DFT results

Experiment gives As2O3 (P21/c) a band gap of 4.0 eV (monoclinic). DFT-LDA gives claudetite (arsenic trioxide) a calculated direct gap E_g^dir of 3.47 eV.